Calculations on Sc₅Mo [Cm, monoclinic] with r²SCAN yield a mean Sc Bader volume of 19.1 Å³ and a mean Mo Bader volume of 41.7 Å³.